DFT results

Q: What does WC give for perovskite yttrium chromite (remark: not the ground state)?
A: The magnetic moment per atom is 0.60 μB/atom.